At the PBEsol level, tetragonal Y3O4Br [P4/mmm, no. 123] shows a hole eff. mass (directional harmonic avg.) of 1.166 mₑ.
According to PBEsol, tetragonal HgTl2Cl2 [I4/mmm, no. 139] has a hole eff. mass (directional harmonic avg.) of 1.926 mₑ, an elastic modulus C11 of 9.45 GPa, an elastic modulus C12 of 14.00 GPa, an elastic modulus C13 of 8.94 GPa and an elastic modulus C33 of 16.46 GPa.
According to PBEsol, monoclinic ScNbS4 [P2/c, no. 13] has a hole eff. mass (directional harmonic avg.) of 0.252 mₑ, a modulus of rigidity (Hill average) of 16.77 GPa, an aggregate Young's modulus Y (VRH) of 46.79 GPa, a Poisson's ratio (Hill) of 0.396 and a polycrystalline longitudinal elastic wave velocity vl of 5.058 km s⁻¹.
According to MVS, monoclinic KAgB2O4 [Cm, no. 8] (remark: doubtful) has a hole eff. mass (directional harmonic avg.) of 3.063 mₑ.
According to LDA, monoclinic Ga3PAsSb [Cm, no. 8] (remark: doubtful: the gap is so narrow that the bands may be inverted) has a hole eff. mass (directional harmonic avg.) of 0.052 mₑ.
According to r2SCAN, rhombohedral LiNbS3 [R3c, no. 161] has a hole eff. mass (directional harmonic avg.) of 0.823 mₑ.
According to LDA, Ga5P3As2 [Imm2] has a hole eff. mass (directional harmonic avg.) of 0.178 mₑ.
According to r2SCAN, rhombohedral Al5As2P3 [R3m, no. 160] has a hole eff. mass (directional harmonic avg.) of 0.377 mₑ.
According to r2SCAN+rVV10, cubic C3S [P-43m, no. 215] (remark: doubtful) has a hole eff. mass (directional harmonic avg.) of 2.350 mₑ.
According to r2SCAN, trigonal Sc2InGaO6 [P-3m1, no. 164] has a hole eff. mass (directional harmonic avg.) of 0.779 mₑ.
At the r2SCAN level, monoclinic CuAgGe2N2O2 [Pm, no. 6] shows a hole eff. mass (directional harmonic avg.) of 1.081 mₑ, a highest zone-center phonon frequency of the computed cell of 900.8 cm-1 and a formation energy referenced to the Pmc21 phases of CuGeNO and AgGeNO of -10.96 meV atom⁻¹.
According to TASK, cubic CsAg3Br4 [Pm-3m, no. 221] (remark: doubtful) has a hole eff. mass (directional harmonic avg.) of 0.878 mₑ.
At the TASK level, trigonal TiSn3SSe7 [P3m1, no. 156] shows a hole eff. mass (directional harmonic avg.) of 0.245 mₑ.
At the PBEsol level, tetragonal RbK4CuO2Te [P4/mmm, no. 123] (remark: doubtful) shows a hole eff. mass (directional harmonic avg.) of 2.922 mₑ.
According to LDA, tetragonal AgAl3As2Se2 [P-4m2, no. 115] has a hole eff. mass (directional harmonic avg.) of 0.319 mₑ.
According to r2SCAN, trigonal HfTi2C3 [P3m1, no. 156] (remark: doubtful) has a hole eff. mass (directional harmonic avg.) of 0.912 mₑ.
According to r2SCAN+SOC, BaIn2Te2Se2 [C2] has a hole eff. mass (directional harmonic avg.) of 0.606 mₑ and a formation energy referenced to the I422 phases of BaIn2Te4 and BaIn2Se4 of 13.58 meV atom⁻¹.
According to r2SCAN, ScGaAl2N4 [Cm] has a hole eff. mass (directional harmonic avg.) of 2.181 mₑ.
According to PBEsol+D3(BJ), orthorhombic AlGaPSb [Pmc21, no. 26] has a hole eff. mass (directional harmonic avg.) of 0.220 mₑ, a highest zone-center phonon frequency of the computed cell of 449.5 cm-1 and a formation energy referenced to the Pmc21 phases of Al2PSb and Ga2PSb of 5.313 meV atom⁻¹.
At the PBEsol level, triclinic Mg6S3OSe2 [P1, no. 1] shows a hole eff. mass (directional harmonic avg.) of 1.039 mₑ, a modulus of rigidity (Hill average) of 18.62 GPa, an aggregate Young's modulus Y (VRH) of 50.59 GPa, a highest zone-center phonon frequency of the computed cell of 434.0 cm-1, a formation energy referenced to the Cc phases of Mg3S2Se and Mg3O2Se of 26.79 meV atom⁻¹ and a Poisson's ratio (Hill) of 0.359.
According to r2SCAN, rhombohedral GeCdZn5Se7 [R3m, no. 160] has a hole eff. mass (directional harmonic avg.) of 0.471 mₑ.
At the r2SCAN level, orthorhombic yttrium orthoniobate [Cmmm, no. 65] shows a hole eff. mass (directional harmonic avg.) of 2.252 mₑ.
At the BLYP level, MgHgTe2 [Pmn21] (remark: doubtful: the gap is so narrow that the bands may be inverted) shows a hole eff. mass (directional harmonic avg.) of 0.089 mₑ.
According to r2SCAN+rVV10, rhombohedral Sc2Se2Te [R-3m, no. 166] has a hole eff. mass (directional harmonic avg.) of 0.284 mₑ.
According to r2SCAN, rhombohedral In5Ga2P7 [R3m, no. 160] has a hole eff. mass (directional harmonic avg.) of 0.207 mₑ.
At the HSE06 level, tetragonal MgHgSnPbP4 [I-4, no. 82] shows a hole eff. mass (directional harmonic avg.) of 0.157 mₑ and a formation energy referenced to the I-4 phases of MgHgSn2P4 and MgHgPb2P4 of 0.339 meV atom⁻¹.
According to r2SCAN+D3(BJ)-ATM+SOC, rhombohedral Ca4TeSe3 [R-3m, no. 166] has a hole eff. mass (directional harmonic avg.) of 0.467 mₑ.
At the r2SCAN level, tetragonal Ga2Al4P3As3 [P-4m2, no. 115] shows a hole eff. mass (directional harmonic avg.) of 0.296 mₑ.
According to r2SCAN, orthorhombic KTlSe3 [Cmc21, no. 36] has a hole eff. mass (directional harmonic avg.) of 0.929 mₑ.
According to r2SCAN, monoclinic Hg2MgZn3S4Se2 [Pm, no. 6] has a hole eff. mass (directional harmonic avg.) of 0.304 mₑ, a highest zone-center phonon frequency of the computed cell of 349.5 cm-1 and a formation energy referenced to the R3m phases of HgZn2S2Se and HgMg2S2Se of 5.035 meV atom⁻¹.
According to TASK, monoclinic Zn2Ge2PAs3 [C2, no. 5] has a hole eff. mass (directional harmonic avg.) of 0.178 mₑ.
At the r2SCAN level, orthorhombic SnSi3O8 [Pmmm, no. 47] shows a hole eff. mass (directional harmonic avg.) of 1.398 mₑ.